Calculated properties

transition-state theory on RPBE with rev-vdW-DF2's prefactor predicts that an isolated V adatom on the clean, Ti-terminated TiN(111) surface (remark: the same calculation in r2SCAN+rVV10 missed its lab check on barriers; the search for paths was incomplete; the program warned about an electronic state; the slab's magnetism may be an artefact) has a rate per path of hopping in the easiest direction (25 °C) of 1.6e+10 s⁻¹ and a rate per path of hopping in the easiest direction (100 °C) of 4.4e+10 s⁻¹.
PBEsol predicts that Hf₀.₅Zr₀.₅O₂ (Pca2₁) ((011)-oriented film at -1% epitaxial strain, biaxial, one Hf₁₆Zr₁₆O₆₄ special quasirandom structure, uniform switching through the Pbcm phase, oxygen ions passing through the cation planes) (remark: not checked against measurements) has a switching barrier of 153.6 meV per formula unit and a spontaneous polarization (half the charge switched along c) of 66.0 μC/cm².
PBEsol on HSE06 geometries gives an Al_Hf-In_Hf pair in monoclinic HfO₂ (charge -1, spin 1/2, about C1 symmetry, nucleus: Hf with 7 O at 2.03 to 2.29 Å, 2.13 Å from the atom with the most spin) (remark: this charge is never the stable one; the isotropic part lacks core polarization) an isotropic ¹⁷⁷Hf hyperfine coupling a of -17.9 MHz and an axial ¹⁷⁷Hf hyperfine coupling b (A∥ = a + 2b) of 0.76 MHz.
PBEsol predicts that the band of the antisymmetric Si-O stretch of O bonded to two Al and Si (mixed with the rock of CH3 bonded to Si; one mode per cell) at the reacting site after the step O-H* + O-SiMe2(NMe2)* → (O)2SiMe2* + HNMe2 (earlier: SiMe2(NMe2)2 binds at O-H and loses NMe2 as HNMe2) on hydroxylated α-Al₂O₃(0001) (15.3 bridging OH/nm²) (cell area 1.4 nm²) (remark: not checked against measurements; the product may have lower forms; rough, from few k-points) has an infrared intensity (per cell, summed over both in-plane directions) of 380 km/mol.
rev-vdW-DF2 predicts that the band of the Si-O stretch of OH bonded to Ga and Si (one mode per cell) at the reacting site before the step Ga-O-H* + HfCl4 → Ga-O-HfCl3* + HCl (earlier: GaMe3 binds at O-H and loses Me as CH4, then H2O replaces the grafted group's Me with OH, releasing CH4 (twice)) on (101) surface of α-cristobalite SiO₂ with 4.9 Q³ silanols/nm² (cell area 1.6 nm²) has a mean length of the stretching bonds of 1.697 Å.
PBEsol on r2SCAN+rVV10 geometries gives a slab model of the orthorhombic Pca21 ZrO₂ (010) surface (free-standing, 2 cation layers) (polar axis along c, 2 H₂O adsorbed on each surface per 27 Å² cell) (remark: the same calculation in r2SCAN+rVV10 missed its lab check) a surface energy (mean of both faces, relative to the crystal and free H2O at 0 K) of -0.17 J/m2.
RPBE on r2SCAN geometries gives Os migration by the vacancy mechanism in CuAl2 in I4/mcm (on Al's site, paired with a vacancy of Al) (remark: not checked against measurements; activation energies built on it missed their lab check) a migration barrier (in all three dimensions) of 0.95 eV and a top of the highest hop in which the guest moves (above the lowest guest-vacancy pair) of 0.95 eV.
HSE06 gives a V_O–2F complex near the a-SiO₂/β-Ga₂O₃(2̄01) interface (at a depth of 1.0 Å inside the β-Ga₂O₃, measured from interface 1) (remark: one site in one model; shallow levels aren't counted) a stable charge across the gap of β-Ga2O3 of 0.00 e.